Computed values

Compound  System  Theory  Remark  Mean F-Si ICOHP for added F bonded to 1 Si [eV]  Mean fluorine–silicon bond order (ICOBI) for added fluorine bound to 1 Si
Si(111), with one OH on each top Si atom, after replacing 5.2 OH per nm² by F  1.15 nm² cell  r2SCAN+rVV10  from a provisional projection  -8.01  0.66